First-principles data

Q: What does GGA-PBEsol give for the (11-20) surface of CoNiGaGe2 [P3m1] (no spin)?
A: The surface energy is 0.97 J/m2.

Task: estimate the r²SCAN+rVV10 result for the (110) CdGa2Al2SiSb6 surface [No. 122].
Answer: surface energy 0.67 J/m2

Q: What does r²SCAN+rVV10 give for the (110) Er2RhSi3 surface [No. 20]?
A: The surface energy is 1.45 J/m2.

Q: What does r²SCAN give for the (20-1) Rb2Zn3O4 surface [No. 15]?
A: The surface energy is 0.59 J/m2.

Q: What does r²SCAN+rVV10 give for the (111) KBa3SbTe2 surface [No. 9] (remark: perhaps lowered by a distortion)?
A: The surface energy is 0.56 J/m2.

Task: estimate the r²SCAN result for the (111) surface of FeNi24Ga4Ge3 [Pm-3m].
Answer: surface energy 1.85 J/m2

Task: estimate the r²SCAN result for the (112) surface of ScTiRh2SbTe [P-4m2].
Answer: surface energy 1.35 J/m2

Q: What does r²SCAN+rVV10 give for the (012) Y2C2Te surface [No. 62]?
A: The surface energy is 1.13 J/m2.

Task: estimate the GGA-PBEsol result for the (001) ZrIr surface [No. 62].
Answer: surface energy 1.96 J/m2

Task: estimate the r²SCAN+rVV10 result for the (110) Y3CTe surface [No. 221] (remark: perhaps lowered by a distortion).
Answer: surface energy 0.95 J/m2

Q: What does r²SCAN+rVV10 give for the (100) BaRhPdBi2 surface [No. 11]?
A: The surface energy is 0.84 J/m2.

Q: What does r²SCAN give for the (001) Al2CS surface [No. 115]?
A: The surface energy is 1.30 J/m2.

Q: What does r²SCAN+rVV10 give for the (110) Zr15Ag2Hg2Sn surface [No. 84]?
A: The surface energy is 2.05 J/m2.

Q: What does r²SCAN+rVV10 give for the (100) surface of PbVO3 [P4mm]?
A: The surface energy is 1.00 J/m2.

Task: estimate the r²SCAN result for the (101) Hf2Ni surface [No. 140] (no spin).
Answer: surface energy 2.03 J/m2

Task: estimate the r²SCAN result for the (110) ordered Mg0.75Zn0.25In0.25Ga1.75Te4 surface [No. 81].
Answer: surface energy 0.41 J/m2

Q: What does r²SCAN+rVV10 give for the (001) SrCu2GeS4 surface [No. 121]?
A: The surface energy is 0.47 J/m2.

Q: What does r²SCAN+rVV10 give for the (01-18) Sr2MgCdSb2Te surface [No. 160]?
A: The surface energy is 0.62 J/m2.

Task: estimate the r²SCAN result for the (100) Nb2WB2 surface [No. 127].
Answer: surface energy 3.76 J/m2

Task: estimate the r²SCAN result for the (110) surface of Cu2BeSnS4 [I-4].
Answer: surface energy 0.87 J/m2

Q: What does r²SCAN+rVV10 give for the (101) NaLiMgSiTe4 surface [No. 82] (remark: may be polar)?
A: The surface energy is 0.40 J/m2.

Task: estimate the r²SCAN result for the (20-23) surface of CaYGa4 [P6/mmm].
Answer: surface energy 1.07 J/m2

Task: estimate the GGA-PBEsol result for the (11-20) AuMoN2 surface [No. 194].
Answer: surface energy 1.95 J/m2

Q: What does r²SCAN+U+rVV10 give for the (011) La2CuO2(O2)2 surface [No. 2]?
A: The surface energy is 1.11 J/m2.